Calculated properties

[optB88-vdW] trigonal KBaVF6 [P3m1, #156], Vac_F^{0} (site 1 of 2), supercell of 27 atoms: total spin moment ms of the cell = 7 Bohr magnetons, largest atomic spin magnetic moment = 2.254 Bohr magnetons
[r2SCAN] CaSnF6 [Fm-3m], Ga substituting for Sn, 1 in 4: total spin moment ms of the cell = 1 Bohr magnetons, largest atomic spin magnetic moment = 0.149 Bohr magnetons